1. a-InGaZnO (In:Ga:Zn = 1:1:2), O atom (bonded to 1 In, 1 Ga and 2 Zn; 3.34 Å from the defect) at an O vacancy with one H 4.8 Å away (charge -1; as H on metal; the missing O was bonded to 1 In and 2 Zn; the metals nearest to the vacant site are In at 1.4 Å, Zn at 2.0 Å, Zn at 2.5 Å, Zn at 3.1 Å and Zn at 3.3 Å): LAK on r²SCAN geometries (remark: such values missed their lab check; a learned potential made the glass; metals trap two of the electrons, and in HSE06 such forms are almost never as stable as charge +1) ¹⁷O NMR quadrupolar coupling parameter C_Q -3.46 MHz
2. wurtzite ZnO (P63mc), P on O's site, net spin 0 μB at charge +5 and 1 μB at charge +4, in a metastable form at charge +5: r2SCAN (remark: it has rearranged away from the named sites; the same atoms are lower as another defect; one charge is never the lowest (negative U); an unsure charge correction; from an extrapolated curve; such barriers missed their lab check, and real ones can be far lower) classical electron capture barrier at charge +5 from the configuration coordinate diagram 0.00 eV, Marcus activation energy for electron capture by the defect in charge state +5 0.00 eV, classical hole capture barrier at charge +4 from the configuration coordinate diagram 0.17 eV, Marcus barrier for hole capture in charge state +4 0.16 eV
3. Y₂Si₂O₇ with an amorphous structure, one H2O molecule, lowest-energy site in one cell, centered 2.35 Å from the nearest atom of the pristine glass, shortest contact H–O 1.63 Å: r²SCAN on r²SCAN+rVV10 geometries (remark: not checked against measurements; a learned potential made the glass; for the intact gas, which may also react with the glass) solution energy E_sol (gas-phase reference, negative = bound) -0.69 eV
4. slab model of the monoclinic Hf₀.₅Zr₀.₅O₂ (1̄11) surface (P21/c, free-standing, 6 cation layers), Hf and Zr in alternate planes, bare, doped with 1 N for O and 1 F for O per 44 Å² cell, dopants in the second cation layer: PBEsol on r²SCAN+rVV10 geometries (remark: the same calculation in r2SCAN+rVV10 missed its lab check) dopant E_seg vs. mid-film position (favorable if negative) -0.131 eV per N
5. diamond-cubic germanium (Fd3̄m), pair made of a substitutional arsenic impurity and a substitutional bismuth impurity, net spin moment: 1 μB for charge +1, 0 μB for charge 0: HISS (remark: one charge is never the lowest (negative U); it has rearranged away from the named sites; such values missed their lab check) energy released on relaxing charge state +1 from the equilibrium geometry of charge state 0 to its own 0.64 eV
6. 4H-SiC(0001), with one OH on each top Si atom, ordered monolayer of the silanetriol C11H26O4Si (O-H* + R-Si(OH)3 → O-Si(OH)2R* + H2O, R = 11-hydroxyundecyl): r²SCAN+rVV10 on rev-vdW-DF2 geometries (remark: not checked against measurements; on the hexagonally stacked one of this polytype's two terraces; the silanes aren't cross-linked; a small difference, which magnifies errors) reaction energy ΔEr per molecule inserted into the monolayer (from 3.49 to 4.07 molecules/nm², negative if downhill) -1.8 eV, reaction energy ΔEr per molecule inserted into the monolayer (from 4.07 to 4.88 molecules/nm², negative if downhill) 2.5 eV
7. NH₂/NH-terminated a-Si₃N₄ (4.3 NH₂ nm⁻², 4.3 NH nm⁻²), etch step (*N)SiF3 + HCl(g) → *NH + SiClF3(g) (HCl breaking the last Si-N back bond; once the site has reacted with 2 HF), four-coordinate Si site, Si-F = 1.57/1.58/1.59 Å and Si-N = 1.68 Å in the initial state, 1.68 Å bond dissociates, 1.16 nm² periodic cell: transition-state theory on HSE06-D3(BJ)//r²SCAN+rVV10 (remark: r2SCAN+rVV10 missed its lab check on barriers; a higher saddle may lie on the way; its edge-sharing tetrahedra may be unusually reactive; one patch of a glass that a learned potential made; one site of one small amorphous model; the reference surface relaxed to a lower form; the surface is metastable, as it has a lower form) base-10 logarithm of the reaction rate in s⁻¹ per unoccupied site, starting from the gaseous reactant at 1 Torr and 250 °C -18.7, base-10 logarithm of the reaction rate in s⁻¹ per unoccupied site, starting from the gaseous reactant at 1 Torr and 600 °C -10.2
8. H interstitial near the interface of fully strained Al₀.₅Ga₀.₅N on GaN(0001), 5.3 Å inside GaN from interface 1, where its (0001) Ga face meets Al₀.₅Ga₀.₅N, bonds to 1 N in charge state +1 and to 3 Ga in charge state -1: HSE06 (remark: one site in one model; one charge is only metastable; its depth differs with its charge; this method missed its lab check; includes rebonding) mass-weighted atomic displacement on charge capture or emission, ΔQ (+1/0) 7.5 amu^½ Å